* chalcopyrite zinc silicon nitride: DFT-PBEsol Debye characteristic temperature from elastic data 752.7 K
* HfZr2TiN4 [Cmmm]: DFT-r2SCAN E_form -1.89 eV atom⁻¹